DFT results

transition-state theory on CCSD(T)//PBE0-D3(BJ) predicts that the gas-phase reaction TiCp(NMe2)3 + SiH4 → TiCpH(NMe2)2 + SiH3(NMe2) (remark: not checked against measurements; a lower saddle may have been missed) has a log10 of the rate per molecule in s⁻¹ under 100 Pa of the co-reactant (200 °C) of -8.5, a log10 of the rate per molecule in s⁻¹ under 100 Pa of the co-reactant (300 °C) of -6.8 and a log10 of the rate per molecule in s⁻¹ under 100 Pa of the co-reactant (400 °C) of -5.6.
rev-vdW-DF2 predicts that CHCOH adsorbed on Ru(0001) (remark: this method missed its lab check) has an adsorption energy (negative if bound) of -3.66 eV and a formation energy (against CH4(g), H2O(g) and H2(g)) of 1.83 eV.
r²SCAN+rVV10 predicts that HfO2 in the tetragonal P42/nmc phase with 3.12% anion-site N substitution and compensating vacancies on 1.56% of the O sites (Hf32O61N2 periodic cell, no epitaxial constraint, relaxed lattice) (remark: this method missed its lab check; the tetragonal cell is distorted, and is tetragonal only on average) has an energy relative to the polar Pca21 phase of 57.6 meV per formula unit.
r²SCAN+rVV10 gives polar orthorhombic (Pca21) ZrO2 with La on 6.25% of the cation sites, Ga on 6.25% of the cation sites and compensating vacancies on 3.12% of the O sites (stress-free, one quasi-random Zr28La2Ga2O62 cell) (remark: the polar phase is strongly distorted) a mean Bader charge of La of 2.15 e, a mean Bader charge of Zr of 2.68 e, a mean Bader charge of Ga of 2.00 e and a mean Bader charge of O of -1.34 e.
DD-RSH-CAM gives Sn on La's site in hexagonal La2O3 [P-3m1] (remark: r2SCAN misplaces the host's 4f levels; the host's gap may be too wide; this method missed its lab check) a transition level above valence band (+1/-1) of 3.73 eV and a transition level below conduction band (+1/-1) of 2.55 eV.
PBEsol ΔSCF on r²SCAN+rVV10 geometries gives an O atom (in C10H12HfLaO3; bonded to H and Hf; accepting an H bond from O) of the adsorbed product of the step Hf-O-H* + LaCp3 → Hf-O-La(C5H5)2* + CpH (earlier: HfCl4 binds at O-H and loses Cl as HCl, then H2O replaces the grafted group's Cl with OH, releasing HCl (three times)) on SiO2(101) (α-cristobalite, single SiOH: 4.9 nm⁻²) (adsorption density 0.61 nm⁻²) (remark: not checked against measurements; the product may have lower forms) a core-level O 1s binding-energy shift (relative to O bonded to 2 H in gaseous H2O) of -2.22 eV.
DFT (r2SCAN) gives an In atom (bonded to 5 O; 2.91 Å from the defect) at interstitial H (charge -1; as a hydroxyl; nearest metals In at 2.6 Å, Ga at 2.7 Å, In at 2.8 Å, In at 2.9 Å and In at 2.9 Å) in amorphous 2:2:1 indium-gallium-zinc oxide (remark: such values missed their lab check, which had only other elements; a learned potential made the glass; the structure isn't a minimum in HSE06; metals trap two of the electrons, and in HSE06 such forms are almost never as stable as charge +1; includes a lasting rearrangement of the glass; the sign means little, as η is near 1) a quadrupole coupling C_Q of ¹¹⁵In of 198 MHz and a field-gradient asymmetry η of 0.94.
r²SCAN ΔSCF predicts that a Zn atom (neighbours O at 1.92, 1.94, 1.99 and 2.10 Å; nearest metal In at 3.04 Å; 2.48 Å from the defect) at interstitial H (charge +1; as a hydroxyl; nearest metals Zn at 2.5 Å, Zn at 2.6 Å, In at 2.8 Å, Zn at 2.9 Å and Zn at 3.0 Å) in amorphous 2:1:2 indium-gallium-zinc oxide (remark: not checked against measurements; a learned potential made the glass; without the cell's charged background, about 0.2 eV higher per unit of positive charge) has a core-level Zn 2p binding-energy shift (relative to its element's mean in the defect-free film) of 0.22 eV.
rev-vdW-DF2 predicts that an ordered monolayer of the thiol C4H10S (R-SH → RS* + ½ H2, R = butyl) on clean Ir(111) (molecular coverage 5.24 nm⁻², 1 per periodic cell) has a number of gauche bonds in the tails of 0 per cell, a mean number of bonds to the surface of 3 per molecule and a mean bond length from the molecule's S to the surface's Ir of 2.55 Å.
r²SCAN-D4/SMD//B3LYP-D4 gives the aqueous oxidation of the Ge-Ge bond of GeH2F-GeH3 (a cluster model of germanium) by peracetic acid (3 further explicit waters, etchant at 1 mol/L, multistep oxidation) (remark: this method missed its lab check) a Gibbs energy of the reactant complex relative to the separated reactants (25 °C) of 23.1 kJ/mol, a Gibbs energy of the intermediate relative to the separated reactants (adduct, 25 °C) of 43.8 kJ/mol, a Gibbs energy of the second transition state relative to the separated reactants (Ge-O forms, Ge-Ge breaks, O-O breaks and 2 H transfers, 25 °C) of 70.2 kJ/mol and a Gibbs energy of the product complex relative to the separated reactants (25 °C) of -343.3 kJ/mol.
RPBE on rescaled PBEsol geometries predicts that adsorbed Cl* on the (111) facet of Ag [Fm-3m] (Cl* on the step hcp site, Cl–Ag bonds: 1 to the step edge and 2 to the terrace, one adsorbate per 8.6 Å step length, non-reconstructed (332) vicinal slab, 13.2 Å terraces, close-packed B-step with a triangular microfacet) (remark: not checked against measurements) has an energy relative to its best terrace site of -0.03 eV.
PBEsol (partly with r²SCAN force constants) + T-matrix and Boltzmann transport gives niobium incorporated on the germanium sublattice (Nb_{Ge}) in zinc blende GeSi (ordered structure, charge state +1, off-center Nb, free-carrier scattering neglected) (remark: the same calculation in r2SCAN missed its lab check on dopants that give free carriers; from a small supercell, whose images affect the defect strongly; the real, disordered material conducts heat much less well) a lattice thermal conductivity at 300 K (1e17 defects/cm³) of 108 W/(m K), a lattice thermal conductivity at 300 K (1e18 defects/cm³) of 106 W/(m K), a lattice thermal conductivity at 300 K (1e19 defects/cm³) of 85.6 W/(m K), a lattice thermal conductivity at 300 K (1e20 defects/cm³) of 41.9 W/(m K) and a lattice thermal conductivity at 300 K (1e21 defects/cm³) of 15.0 W/(m K).
DFT (r2SCAN) predicts that an In atom (bonded to 6 O; 3.98 Å from the defect) at an O vacancy (charge 0; the missing O was bonded to 2 In, 1 Ga and 1 Zn; nearest metals In at 2.0 Å, In at 2.1 Å, Ga at 2.4 Å, Zn at 2.4 Å and In at 3.2 Å) in amorphous InGaZnO4 (remark: such values missed their lab check, which had only other elements; a learned potential made the glass) has a quadrupole coupling C_Q of ¹¹⁵In of 249 MHz and a field-gradient asymmetry η of 0.77.
PBEsol + Boltzmann transport with a constant mean free path predicts that In3Pt2 [P-3m1] (at the r2SCAN equilibrium geometry) (remark: the same calculation in r2SCAN missed its lab check) has an ordinary weak-field Hall coefficient at 295 K (negative if electron-like) (field along a) of 4.33 ×10⁻¹⁰ m³/C, an ordinary weak-field Hall coefficient at 295 K (negative if electron-like) (field along c) of 4.65 ×10⁻¹⁰ m³/C and an ordinary weak-field Hall coefficient at 295 K (negative if electron-like) (averaged over directions) of 4.43 ×10⁻¹⁰ m³/C.
DFT (r2SCAN) gives a C dangling bond with three Si back bonds near the interface of SiO2 on 4H-SiC{0001} polar faces (0.8 Å into the 4H-SiC from interface 2, the C face, (000-1), of 4H-SiC against SiO2, total charge 0, reaction: C• + NH3 → C-NH2 + H) (remark: one path at one site in one model; not checked against measurements) a forward barrier of 3.34 eV, a reverse barrier of 0.88 eV and a reaction energy (final less initial state) of 2.46 eV.
rev-vdW-DF2 predicts that the elementary step C2H2_ad → 2 CH_ad on Si-terminated Mo3Si(110) (remark: this method missed its lab check) has an activation barrier from the adsorbed reactant of 0.96 eV and an energy of the transition state relative to the gas-phase reactant of -1.34 eV.
r²SCAN+rVV10 gives one Ne atom on free-standing monolayer 1H-WSe2 with two Se vacancies, one in each face and as close as they can be (at the saddle point for passage through the sheet) (remark: bonds of the sheet break open; new bonds form within the sheet; within the noise) an imaginary wavenumber along the path with the sheet held still of 57 cm-1.
optB88-vdW//r²SCAN+rVV10 predicts that the reaction Hf(NMe2)4 → Hf(NMe2)3* + NMe2* (Hf(NMe2)4 = tetrakis(dimethylamido)hafnium) at a full inhibitor layer of acetic acid (bound by AcOH + OH* → C2H3O2* + H2O; 4.1 per nm²) on amorphous MoO3 with 4.1 OH per nm² (a model of molybdenum's native oxide) (1.46 nm² cell) (remark: not checked against measurements; a structure isn't fully relaxed; one patch of a glass that a learned potential made; other bonds change too; the reference layer relaxed to a lower form) has a reaction energy (from the separated reactants to the adsorbed products) of -1.41 eV.
DFT-PBEsol predicts that a random distribution of aluminum vacancies in Al3V [I4/mmm] (D022 structure, 6.2 per 100 lattice sites, or 8% of the Al sites, begun with parallel moments) (remark: a cell changed shape, which a film might not allow) has a typical distance from V to the nearest V of 3.62 Å, a typical distance from V to the nearest Al of 2.58 Å and a typical distance from Al to the nearest Al of 2.62 Å.
HSE06-D3(BJ)//r²SCAN+rVV10 predicts that the reaction H* + H* → H2(g) (recombinative desorption) at neighbouring atoms of two dimers in one row (Si-H and Si-H) on otherwise clean silicon(001)-2×1 with one antimony atom in the nearest like top site not bonded to the site (in-plane supercell area 2.36 nm²) (remark: not checked against measurements; a bare dimer is flat rather than buckled in some state; includes a rearrangement after desorption) has a desorption energy of the gaseous product of -0.17 eV.
RPBE//rev-vdW-DF2 gives H2* → 2 H* on N(CH3)2-precovered Mo(110) (4.5 N(CH3)2/nm²) (slab cell with a surface area of 1.12 nm²) (remark: it may split as it lands; the layer rearranges into a higher form than its reference, and a lower one may exist; no saddle, as the path falls straight to the products) an energy of the proposed path's top above the adsorbed reactant of 0.28 eV.
HSE06 ΔSCF on r²SCAN+rVV10 geometries predicts that a surface Si atom (bonded to 3 Si, and to N of the adsorbate; 0.3 Å below the adsorbate-free surface's top heavy atom; one of 2 alike) beside reacted N2H4 (split into 2 × NH2 (on Si)) on bare Si(100), with buckled dimers (p(2×2)) (coverage 0.85 per nm²) (remark: other products may be lower) has a core-level Si 2p3/2 binding energy (from the vacuum level of the adsorbate-free surface, calibrated to one measured line) of 104.70 eV and a core-level Si 2p3/2 binding-energy shift (relative to the substrate's own line) of 0.41 eV.
hybrid DFT (HSE06) predicts that an N vacancy near the interface of Si3N4 on Si(111) (5.1 Å into the amorphous Si3N4 from interface 2, at a site bonded to 3 Si) (remark: one site in one model; one charge is only metastable; not converged with the cell's size; this method missed its lab check; includes rebonding) has a mass-weighted displacement ΔQ between the charge states (+1/-1) of 8.0 amu^½ Å.
ωB97X-D3(BJ) predicts that gaseous MoCl4(OtBu) (name: (tert-butoxo)tetrachloromolybdenum) has a largest Cl-Mo-O angle of 110 degrees.